Simulation summary

crystal, symmetry, case, functional, remark, result
θ-aluminium oxide, -, "F_{O}-V_{O} complex, charge 0, spin 1/2, on the O site with 3 Al at a mean 1.83 Å and the O site with 3 Al at a mean 1.79 Å, about C1 symmetry, nucleus: O with 3 Al at 1.78 to 1.84 Å, 3.39 Å from the atom with the most spin", r2SCAN on HSE06 geometries, in a test radical the isotropic part was over 25% off the all-electron value, ¹⁷O Fermi contact term -46.3 MHz; electron–nuclear dipolar coupling constant T for ¹⁷O (A∥ = A_iso + 2T) -4.14 MHz
(0001) face of β-Si3N4 bearing 6.0 NH2 and 6.0 NH per 100 Å², -, "reaction N-H* + Sn(tBu)(NMe2)3 → N-Sn(tBu)(NMe2)2* + HNMe2 (first ligand exchange), 1.50 nm² cell", r2SCAN+rVV10, -, change in zero-point energy from the adsorbed initial state to the transition state -0.11 eV; zero-point energy correction to the transition-state energy relative to the separated reactants -0.09 eV; ΔZPE_ads (pre-reaction state) 0.02 eV; ZPE correction to the reaction energy from separated reactants to separated products 0.04 eV
beta-Ga2O3, C2/m, "N on O's site next to Zn on Ga's site, charge +2, spin 1, on the Ga site with 4 O at a mean 1.84 Å and the O site with 3 Ga at a mean 1.91 Å, about C1 symmetry, nucleus: O with 2 Ga at 1.81 to 1.89 Å and 1 Zn at 1.86 Å, 2.96 Å from the atom with the most spin", HSE06 hybrid DFT, the ground state is unsure, spin-up minus spin-down p occupation in the atom's PAW sphere 0.020 electrons
indium gallium zinc oxide, No. 10, "Li_{Zn}-Si_{Ga} complex, with its cations ordered, net spin 1 μB at charge +1 and 0 μB at charge 0", DD-r2SCAN, -, ε(1+/0) − Ev 1.09 eV; donor ionization energy (1+/0) 3.00 eV
atomic N overlayer on Ru(10-11), -, 4.5 N atoms/nm², r2SCAN+rVV10 on rescaled rev-vdW-DF2 geometries, the same calculation in rev-vdW-DF2 missed its lab check on pure metals, "per-N average adsorption energy relative to gaseous NH3 minus 3/2 gaseous H2, negative if exothermic -0.10 eV"
C on O's site near the interface of amorphous Al2O3 on β-Ga2O3(-201), -, 3.4 Å into the β-Ga2O3 from interface 1, TASK, one site in one model; a metastable level in HSE06; the same calculation in HSE06 missed its lab check, (+1/0) charge-state transition level above the valence-band edge of β-Ga2O3 2.05 eV; (0/-1) charge-state transition level above the valence-band edge of β-Ga2O3 2.32 eV
pristine Mo(110), -, "band of the antisymmetric C-H stretch of CH3 bonded to C (one mode per cell) at the reacting site before the step Et* → CH2=CH2* + H* (earlier: Et is adsorbed alone), 1.1 nm² cell", rev-vdW-DF2, -, d_avg of the bonds involved in the stretching mode 1.101 Å
bulk AlSb (F-43m) in which Cd substitutes for 6.25% of the Al (N_Cd = 1.1×10²¹ cm⁻³), -, "periodic array of neutral dopants, at the undoped r2SCAN+rVV10 lattice, no spin-orbit coupling", TASK on r2SCAN geometries, not checked against measurements, distance of EF below the VB edge 0.242 eV; CBM position above EF 2.234 eV
monoclinic P21/c HfO2 co-doped with Sr (6.25%) and W (6.25%) on the cation sublattice, -, "stress-free, one quasi-random Hf28Sr2W2O64 cell", DFT (PBEsol), not checked against measurements, shortest axis of the pseudocubic unit cell 5.125 Å; intermediate pseudo-cubic cell parameter 5.203 Å; largest pseudocubic lattice parameter 5.284 Å
a 3-atom Nb cluster on monolayer MoTe2, -, "lowest form found, unreacted with the surface", DFT (PBEsol), the same calculation in r2SCAN+rVV10 missed its lab check; rests on an intact structure that is metastable against reacting with the surface, "island binding energy per atom with respect to well-separated adatoms (> 0 if bound) 1.94 eV; reaction energy for cluster(N) → cluster(N−1) + isolated adatom, all adsorbed 3.53 eV"
baddeleyite-type hafnium dioxide, -, "N_{O}-Ta_{Hf} complex, on the O site with 4 Hf neighbours at a mean 2.20 Å, net spin 0 μB at charge 0 and 1 μB at charge -1", r2SCAN + one-dimensional multiphonon theory with HSE06 coupling, "from an extrapolated curve; such values missed their lab check badly, and real capture can be far faster", σn(T = 300 K) for direct multiphonon capture of an electron at a defect of charge 0 8.2e-15 cm²
gaseous WO2(NEt2)2, -, name: bis(diethylamido)dioxotungsten, ωB97M-V without VV10//ωB97X-D3(BJ), -, dipole moment μ 5.13 D
amorphous InGaO_x (In/Ga = 2/1), -, "Ga atom (with a share of the trapped electrons; neighbours O at 1.93, 1.94, 2.02 and 2.04 Å; nearest metal In at 2.80 Å; 3.29 Å from the defect) at interstitial H (charge -1; as a hydroxyl; nearest metals Ga at 2.5 Å, In at 2.7 Å, In at 2.8 Å, In at 3.0 Å and In at 3.1 Å)", r2SCAN meta-GGA, "such values missed their lab check; a learned potential made the glass; it may ionize in a larger cell; metals trap two of the electrons, and in HSE06 such forms are almost never as stable as charge +1; includes a lasting rearrangement of the glass; the sign means little, as η is near 1", ⁷¹Ga quadrupolar coupling constant C_Q -9.9 MHz; electric-field-gradient (EFG) asymmetry η 0.75
(21-30) 180° domain wall in wurtzite CuBr, -, "an IDB* with a kink every 2½ cells, whose step moves those kinks, at -3% biaxial strain across the polar axis", r2SCAN+rVV10, not checked against measurements; the cell's two walls may interact; the functionals may have ended in unlike forms of the wall; a lower form on the path isn't counted, wall energy -32.9 mJ/m²
zinc-blende aluminium arsenide, No. 216, "Ge_{Al} center, net spin 0 μB at charge +1 and 1 μB at charge 0", DD-r2SCAN, "from an extrapolated curve; such barriers missed their lab check, and real ones can be far lower", "height of the crossing point above the initial-state minimum in the configuration coordinate diagram, electron capture at q = +1 0.05 eV"
gas-phase formation of GeH3Cl and BHCl2 from GeH4 and BCl3 via ligand exchange, -, -, ωB97M-V//ωB97X-D3(BJ), not checked against measurements, "enthalpy of activation at 298 K (singlet pathway, from separated reactants) 106.1 kJ mol⁻¹"
amorphous In-Ga-Zn oxide (In:Ga:Zn = 2:3:1), -, "O atom (bonded to 3 In; to 4 In without the defect; 2.56 Å from the defect) at an O vacancy holding two H (charge 0; as two H on metals; the missing O was bonded to 1 In and 2 Ga; nearest metals In at 1.9 Å, Ga at 2.0 Å, Ga at 2.5 Å, Ga at 3.2 Å and Ga at 3.6 Å)", r2SCAN meta-GGA, such values missed their lab check; a learned potential made the glass; includes a lasting rearrangement of the glass, NQCC C_Q for ¹⁷O 2.66 MHz; electric-field-gradient (EFG) asymmetry η 0.35
"ZnO(10-10) (wurtzite, clean surface)", -, "O atom (bonded to H and C, and to Zn of the surface; donating an H bond to O) of intact adsorbed EtOH, coverage 0.75 per nm²", PBEsol ΔSCF on r2SCAN+rVV10 geometries, not checked against measurements, O 1s CLS vs. O bonded to H and C in gas-phase ethanol -0.89 eV
amorphous indium gallium zinc oxide with an atomic ratio of In:Ga:Zn = 1:3:6, -, "Zn atom (bonded to 4 O at 1.89 to 2.06 Å), defect-free, quenched sample 7", r2SCAN meta-GGA, such values missed their lab check; a learned potential made the glass, ⁶⁷Zn quadrupolar coupling constant C_Q 27.6 MHz; electric-field-gradient (EFG) asymmetry η 0.21
CH3CHI adsorbed on Cl-precovered Ir(111) with 7.8 Cl atoms per nm², -, 1.03 nm² cell, rev-vdW-DF2, the search may have missed a lower arrangement of the layer, sum of net atomic Bader charges over the adsorbate 0.20 e; change in surface work function after adsorption -0.61 eV; highest harmonic vibrational frequency of the adsorbate 3041 cm-1
N on Si's site near the interface of SiO2 on Si(001), -, "1.5 Å into the Si from interface 2, at a site bonded to 2 O + 2 Si, Fermi level at the VBM of Si, against N2 molecules and Si", r2SCAN meta-GGA, one site in one model; a nearby site is lower; a lower state of another sort isn't counted; includes a wider rearrangement of the stack; its rebonding leaves an atom further out short of a bond; not checked against measurements, "formation energy, charge state -1 2.22 eV"
reaction NH3* → NH2* + H* on Rh(111) precovered with 1.3 hfac per nm², -, "1.57 nm² cell, hfac: hexafluoroacetylacetonate", harmonic transition-state theory on r2SCAN+rVV10//rev-vdW-DF2, the same calculation in rev-vdW-DF2 missed its lab check on clean surfaces' barriers; any barrier to entering the layer is left out; the slab's lower magnetic state isn't used, "log10 of the probability of reaction per impinging gas molecule at 300 °C, provided the layer does not block it -2.7"
C, Fd-3m, "Al on C's site next to a vacancy of C, charge 0, spin 1/2, about Cs symmetry, nucleus: C with 4 C at 1.53 to 1.54 Å, 2.45 Å from the atom with the most spin, mean of 4 alike", DD-PBE0 on HSE06 geometries, -, ¹³C Fermi contact term a 10.8 MHz; ¹³C anisotropic hyperfine parameter b (A∥ = a + 2b) 2.73 MHz; site spin magnetisation (Voronoi-cell integration) 0.019 electrons
bare Nb(110), -, "ordered monolayer of the thiol C10H5F17S (R-SH → RS* + ½ H2, R = 1H,1H,2H,2H-perfluorodecyl)", BEEF-vdW on rev-vdW-DF2 geometries, this kind of calculation missed its lab check, "surface density that minimises the energy per adsorbed molecule (2.61, 3.26 and 3.72 compared) 3.26 molecules/nm²"